bare Ru(0001), reaction [C6H8]H* + RuO4 → [C6H8]ORuO2(OH)* at a full inhibitor layer of 1-hexyne (bound by BuCCH → C6H9* + ½ H2; 6.3 per nm²), 1.57 nm² cell; r2SCAN+rVV10 (remark: an unconfirmed saddle); Bader atomic charge of the C atom taking part in the reaction, at the transition state -0.09 e; Bader atomic charge of the H atom taking part in the reaction, at the transition state 0.45 e
clean TiN(100), reaction Ru(EtCp)(NC4H4) → C11H12NRu* + H* (by C-H scission, on the surface's metal atoms; Ru(EtCp)(NC4H4) = (ethylcyclopentadienyl)(pyrrolyl)ruthenium) at a full inhibitor layer of aniline (bound by aniline → C6H6N* + ½ H2; 4.5 per nm²), less one molecule per cell,, lateral cell area: 1.78 nm²; r2SCAN+rVV10; Bader atomic charge of the C atom taking part in the reaction, at the transition state -0.45 e; Bader atomic charge of the H atom taking part in the reaction, at the transition state 0.41 e
clean tungsten (110) surface, reaction Al(iBu)3 → C12H26Al* + H* (by C-H scission; Al(iBu)3 = triisobutylaluminium) at a full inhibitor layer of (dimethylamino)trimethylsilane (bound by SiMe3(NMe2) → SiC5H14N* + ½ H2; 2.0 per nm²), lateral cell area: 1.48 nm²; r2SCAN+rVV10 (remark: the inhibitors move aside, over an unknown barrier); Bader atomic charge of the C atom taking part in the reaction, at the transition state -0.22 e; Bader atomic charge of the H atom taking part in the reaction, at the transition state -0.18 e
bare Cu(111), reaction C3H7O* → C3H6O + H* at a full inhibitor layer of isopropanol (bound by iPrOH → C3H7O* + ½ H2; 3.4 per nm²), 1.48 nm² cell; r2SCAN+rVV10; Bader atomic charge of the C atom taking part in the reaction, at the transition state 0.79 e; Bader atomic charge of the O atom taking part in the reaction, at the transition state -1.22 e; Bader atomic charge of the H atom taking part in the reaction, at the transition state -0.26 e